Calculated properties

## amorphous form of InGaZnO₄, Ga atom (neighbours O at 1.81, 1.86 and 1.88 Å; nearest metal Zn at 2.68 Å; 1.88 Å from the defect) with the most spin in its sphere at an O vacancy holding one H (charge 0; as H on metal; the missing O was bonded to 1 In, 1 Ga and 1 Zn; nearest metals Ga at 1.9 Å, Zn at 1.9 Å, In at 2.5 Å, Ga at 2.6 Å and In at 2.9 Å)
LAK on r2SCAN geometries results
remark: not checked against measurements; a learned potential made the glass; it may ionize in a larger cell; the isotropic part lacks core polarization; this form is never the stable one in HSE06
A_iso(⁶⁹Ga): 2102 MHz
⁶⁹Ga hyperfine tensor principal component with the smallest absolute value: 2019 MHz
gallium-69 principal hyperfine parameter A of intermediate magnitude: 2021 MHz
principal value of A(⁶⁹Ga) with the largest magnitude: 2267 MHz